Cr2RuPt9 (P4/mmm) / r²SCAN / shortest Cr–Pt distance 2.75 Å / shortest Pt–Pt bond length 2.76 Å / shortest Ru–Pt distance 2.76 Å
LaAgAu2Ga2 (P-3m1) / r²SCAN (remark: metallic, and in good metals electrons carry most of the heat) / κ_el at room temperature from the Wiedemann–Franz relation 20 W/(m K) / Pugh's ductility index (B/G) 2.94 / compressional wave velocity 3.64 km/s / shear-wave speed c_s 1.76 km/s / average sound velocity 1.98 km/s / Debye temperature 215 K / lower limit of lattice thermal conductivity 0.53 W/(m K)